Simulation summary

## AgAlTeSe (space group I212121), (110) surface, ending in Se over AgAl, from the bulk band edges
HSE06 results
CBM depth below vacuum: 4.01 eV

## cubic barium difluoride(110) slab (space group Fm-3m), outermost layer half a layer of BaF2, subsurface BaF2, from the bulk band edges
r2SCAN results
CBM depth below vacuum: -0.13 eV

## InV3O9(100) slab (space group C2/c), outermost layer half a layer of In, subsurface O, from the bulk band edges
r2SCAN results
CBM depth below vacuum: 5.31 eV

## Ba2SrTeO6(11-1) slab (space group C2/m), outermost layer O, subsurface 2 Ba, from the bulk band edges
HSE06 results
CBM depth below vacuum: -0.08 eV

## orthorhombic bismuth orthoniobate(010) slab, outermost layer half a layer of Bi, subsurface O, from the bulk band edges
r2SCAN results
CBM depth below vacuum: 1.87 eV

## scheelite-type CaMoO4 (space group I41/a), (101) surface, ending in O over O, Mo and O, from the bulk band edges
HSE06 results
CBM depth below vacuum: 5.24 eV

## Cd2GeSiP4(001) slab (space group I-4), outermost layer half a layer of CdGe, subsurface 2 P, from the bulk band edges
HSE06 results
CBM depth below vacuum: 2.86 eV

## tetragonal trirutile CrTa2O6(100) slab, outermost layer 3 O, subsurface CrTa2, from the bulk band edges
HSE06 results
CBM depth below vacuum: 4.66 eV

## chalcopyrite BeGeN2(101) slab, outermost layer half a layer of N, subsurface Be, from the bulk band edges
HSE06 results
CBM depth below vacuum: 2.89 eV

## NbO2 (niobium(IV) oxide) (space group I4_1/a), (110)-oriented surface, outermost layer O, subsurface O and Nb, from the bulk band edges
r2SCAN results
CBM depth below vacuum: 3.93 eV

## Ag3TaTe4(111) slab (space group P-43m), outermost layer 3 Ag, subsurface 4 Te, from the bulk band edges
r2SCAN+rVV10 results
CBM depth below vacuum: 4.42 eV

## C6H5Br3Se (space group C2/c), (110) surface, ending in H over H2Br2, from the bulk band edges
r2SCAN+rVV10 results
CBM depth below vacuum: 4.80 eV